According to r2SCAN+rVV10, the (210) surface of BaIn2As2 in P2/m (ending in In over 2 In) has a surface energy of 0.55 J/m². At the r2SCAN+rVV10 level, a (0001)-oriented Al₂La₂I surface in P6₃/mmc (outermost layer a half layer of I, subsurface La) shows a surface energy of 0.60 J/m².